Simulation summary

According to r2SCAN+rVV10, Rb8Ru3O8 (C2/m) has a worst-axis resistivity scaling figure of merit ρ0 × λ of 609 ×10⁻¹⁶ Ω m² and a current spin polarization of -100 %. At the r2SCAN+rVV10 level, Rb2IBr8 (P-1, no. 2) shows a size of the spin moment per iodine atom with spin-orbit interaction included of 0.18 μ_B. At the r2SCAN+rVV10 level, BaPdS2 (Cmcm) shows an electron effective mass of 0.59 m0. At the r2SCAN+rVV10 level, Ag2BrClF (C2/m, no. 12) shows a density of electronic states at εF of 0.37 per eV per atom. At the r2SCAN+rVV10 shifted to the HSE06 gap level, BaAgP (Cmcm) shows a computed optical absorption onset relative to Eg of 0.02 eV, a direct absorption onset at α = 10 μm⁻¹ of 1.68 eV, a 589 nm absorption coefficient due to k-conserving transitions of 22 per μm and an ideal PCE at 0.5 μm absorber thickness (direct transitions only) of 20.1 %. At the r2SCAN meta-GGA level, the strontium platinum silicide SrPt2Si2 (P4/nmm, no. 129) shows a volume of 18.3 Å³ per atom. According to r2SCAN meta-GGA, the lanthanum cobalt antimonide La4CoSb (P21/m, no. 11) has a La 5d orbital occupancy per atom of 2.2, a La 5d-band center vs. EF (occupied states) of -1.63 eV, a La 4f orbital occupancy per atom of 0.2, a La 4f-band center vs. EF (occupied states) of -1.45 eV, a Co 3d orbital occupancy per atom of 7.9 and a Co 3d-band center vs. EF (occupied states) of -1.80 eV. At the r2SCAN meta-GGA level, La4NiB14 (P4/mnc) shows an interband ε2 at 0.5 eV of 73, an interband ε2 at 0.75 eV of 35, an interband ε2 at 1 eV of 23, an interband ε2 at 1.25 eV of 17, an interband ε2 at 1.5 eV of 13 and an interband ε2 at 2 eV of 9.9. At the r2SCAN meta-GGA level, La3Pd3Pt intermetallic (Imm2, no. 44) shows a bulk elastic modulus of 80 GPa. At the r2SCAN meta-GGA level, CoNi2RhIr intermetallic (P21/m, no. 11) shows a Co 3d PDOS at EF (states/eV/Co atom) of 0.83, a Ni 3d PDOS at EF (states/eV/Ni atom) of 1.01, a Rh 4d PDOS at EF (states/eV/Rh atom) of 1.13 and an Ir 5d PDOS at EF (states/eV/Ir atom) of 0.96. According to r2SCAN+U, Fe6O5F7 (P1) has a hole effective mass mh* at 20° to the [11−1] axis of 42 m0. According to r2SCAN meta-GGA, the molybdenum cobalt phosphide MoCoP2 (Pnma, no. 62) has a volume-normalised absorption cross-section of a small spherical particle in water over 400–700 nm of 10 μm²/μm³ and a volume-normalised absorption cross-section of a small spherical particle in water over 700–1350 nm of 4.5 μm²/μm³. According to r2SCAN meta-GGA, Ag2BiSbSe4 (Imma) has a mean atoms-in-molecules (AIM) basin volume for Ag of 19.9 Å³, a mean atoms-in-molecules (AIM) basin volume for Bi of 23.5 Å³, a mean atoms-in-molecules (AIM) basin volume for Sb of 22.6 Å³ and a mean atoms-in-molecules (AIM) basin volume for Se of 27.3 Å³. According to HSE06 hybrid DFT, SbAs2P (R3m, no. 160) has a computed band gap Eg of 0.00 eV. According to r2SCAN meta-GGA, TiFe4Al8 intermetallic (I4/mmm, no. 139) has a titanium site moment of -0.86 μ_B and an iron site moment of 1.88 μ_B. According to r2SCAN+rVV10, Rb2CdP2Se6 (P21/c) has a volume of 29.1 Å³ per atom.